Computed values

compound  system  method  remark  shortest Br–Mo bond length between adsorbate and surface [Å]
MoO2Br adsorbed on O-precovered Mo(110) with 10.7 O atoms per nm²  lateral cell area: 1.12 nm²  rev-vdW-DF2  the layer rearranges into a higher form than its reference, and a lower one may exist; the layer has a lower arrangement that the search missed  2.85